First-principles data

Calculations on SrCoOSe (P63mc) (compare: mixture) with PBE yield a volume per atom (PBE) of 20.05 Å3/atom, a PBE formation energy of -1.464 eV per atom and a maximum atomic magnetic moment (PBE) of 1.95 μB.
With PBE, we obtain for UNS (P4/nmm) (compare: unasked) a volume per atom (PBE) of 15.68 Å3/atom, a PBE formation energy of -1.467 eV per atom and a maximum atomic magnetic moment (PBE) of 0.88 μB.
With PBE, we obtain for Au<sub>3</sub>La<sub>3</sub>Sb<sub>4</sub> (I-43d) (compare: mixture) a volume per atom (PBE) of 26.84 Å3/atom and a PBE formation energy of -0.963 eV per atom.
With PBE, we obtain for dihafnium sulfide (Hf<sub>2</sub>S) (P6<sub>3</sub>/mmc) (compare: mixture) a volume per atom (PBE) of 19.55 Å3/atom and a PBE formation energy of -1.026 eV per atom.
With PBE, we obtain for Na3Li4Cu2Cl11 (P-1) (compare: mixture) a volume per atom (PBE) of 22.65 Å3/atom, a PBE formation energy of -1.432 eV per atom and a maximum atomic magnetic moment (PBE) of 0.49 μB.
With PBE, we obtain for MgBe4S5 (I-4) (compare: mixture) a volume per atom (PBE) of 15.97 Å3/atom and a PBE formation energy of -1.102 eV per atom.
Calculations on lead ferrocyanide (Pb<sub>2</sub>Fe(CN)<sub>6</sub>) (P-3) (compare: mixture) with PBE yield a volume per atom (PBE) of 17.60 Å3/atom and a PBE formation energy of 0.200 eV per atom.
Calculations on Ni<sub>2</sub>KS<sub>3</sub> (R-3m) (compare: mixture) with PBE yield a volume per atom (PBE) of 20.99 Å3/atom and a PBE formation energy of -0.624 eV per atom.
With PBE, we obtain for BaSrS2 (R-3m) (compare: mixture) a volume per atom (PBE) of 30.43 Å3/atom and a PBE formation energy of -2.138 eV per atom.
Calculations on Na13Ca2U2P3 (R-3m) (compare: mixture) with PBE yield a volume per atom (PBE) of 34.35 Å3/atom, a PBE formation energy of -0.316 eV per atom and a maximum atomic magnetic moment (PBE) of 1.76 μB.